First-principles data

| formula | symmetry | functional | result |
|---|---|---|---|
| Cs2SrPa2S7 | I4/mmm | r2SCAN+rVV10 | electron density-of-states effective mass 4.6 mₑ; conduction-band effective DOS at room temperature 2.5e+20 cm^-3; energy separation to the next conduction band 0.00 eV; hole effective mass m_p* 1.3 mₑ; hole DOS mass m_dh 4.2 mₑ; valence band effective density of states N_v at room temperature 2.1e+20 cm^-3 |
| Li2ZnSnO4 | Pc | DFT (r2SCAN) | electron density-of-states effective mass 0.39 mₑ; conduction-band effective DOS at room temperature 6.2e+18 cm^-3; energy separation to the next conduction band 2.33 eV; hole effective mass m_p* 3.3 mₑ; hole DOS mass m_dh 4.5 mₑ; valence band effective density of states N_v at room temperature 2.4e+20 cm^-3 |
| TlMoO6P | Fddd, #70 | DFT (r2SCAN) | electron density-of-states effective mass 4.1 mₑ; conduction-band effective DOS at room temperature 2.1e+20 cm^-3; energy separation to the next conduction band 0.03 eV; hole effective mass m_p* 5.3 mₑ; hole DOS mass m_dh 5.7 mₑ; valence band effective density of states N_v at room temperature 3.4e+20 cm^-3 |
| Rb3LaP2O8 | P-3m1, #164 | DFT (r2SCAN) | electron density-of-states effective mass 22 mₑ; conduction-band effective DOS at room temperature 2.6e+21 cm^-3; energy separation to the next conduction band 0.00 eV; hole effective mass m_p* 12 mₑ; hole DOS mass m_dh 21 mₑ; valence band effective density of states N_v at room temperature 2.4e+21 cm^-3 |
| cesium hexafluorotitanate | P-3m1, #164 | DFT (r2SCAN) | electron density-of-states effective mass 47 mₑ; conduction-band effective DOS at room temperature 8.1e+21 cm^-3; energy separation to the next conduction band 0.00 eV; hole effective mass m_p* 28 mₑ; hole DOS mass m_dh 33 mₑ; valence band effective density of states N_v at room temperature 4.8e+21 cm^-3 |
| Co-Cl boracite (Co3B7O13Cl) | R3c, #161 | r2SCAN+U | electron density-of-states effective mass 22 mₑ; conduction-band effective DOS at room temperature 2.7e+21 cm^-3; spacing of the two lowest conduction bands in the spin channel of the CBM 0.03 eV; hole effective mass m_p* 7.9 mₑ; hole DOS mass m_dh 7.5 mₑ; valence band effective density of states N_v at room temperature 5.2e+20 cm^-3 |
| MoScAcO6 | P312, #149 | DFT (r2SCAN) | electron density-of-states effective mass 2.5 mₑ; conduction-band effective DOS at room temperature 9.8e+19 cm^-3; energy separation to the next conduction band 0.20 eV; hole effective mass m_p* 1.3 mₑ; hole DOS mass m_dh 1.2 mₑ; valence band effective density of states N_v at room temperature 3.5e+19 cm^-3 |
| TcK4O5 | I4, #79 | DFT (r2SCAN) | electron density-of-states effective mass 14 mₑ; conduction-band effective DOS at room temperature 1.3e+21 cm^-3; spacing of the two lowest conduction bands in the spin channel of the CBM 0.00 eV; spin splitting between the conduction band edges 0.32 eV; hole effective mass m_p* 47 mₑ; hole DOS mass m_dh 12 mₑ |
| Nb2Cs3I9 | P63/mmc, #194 | r2SCAN+rVV10 | electron density-of-states effective mass 10 mₑ; conduction-band effective DOS at room temperature 8e+20 cm^-3; spacing of the two lowest conduction bands in the spin channel of the CBM 0.00 eV; hole effective mass m_p* 3.0 mₑ; hole DOS mass m_dh 4.1 mₑ; valence band effective density of states N_v at room temperature 2.1e+20 cm^-3 |
| ZrSc3Li3S8 | R-3m, #166 | DFT (r2SCAN) | electron density-of-states effective mass 0.85 mₑ; conduction-band effective DOS at room temperature 2e+19 cm^-3; energy separation to the next conduction band 0.04 eV; hole effective mass m_p* 0.80 mₑ; hole DOS mass m_dh 2.3 mₑ; valence band effective density of states N_v at room temperature 8.5e+19 cm^-3 |
| Bi2PrO4Br | P4/mmm, #123 | DFT (r2SCAN) | electron density-of-states effective mass 0.30 mₑ; conduction-band effective DOS at room temperature 4.2e+18 cm^-3; energy separation to the next conduction band 1.98 eV; hole effective mass m_p* 1.1 mₑ; hole DOS mass m_dh 2.1 mₑ; valence band effective density of states N_v at room temperature 7.6e+19 cm^-3 |
| NpTlRb2Br6 | P21/c, #14 | r2SCAN+rVV10 | electron density-of-states effective mass 16 mₑ; conduction-band effective DOS at room temperature 1.6e+21 cm^-3; spacing of the two lowest conduction bands in the spin channel of the CBM 0.00 eV; spin splitting between the conduction band edges 0.77 eV; hole effective mass m_p* 20 mₑ; hole DOS mass m_dh 7.4 mₑ |